| formula | space group | theory | result |
|---|---|---|---|
| C8H12Cl2N2O2 | P-1 | r2SCAN+rVV10 | calculated minimum vertical gap between the valence and conduction bands 4.05 eV |
| MgCoPdO4 | Imma | r2SCAN+U | calculated VBM–CBM gap 0.3 eV |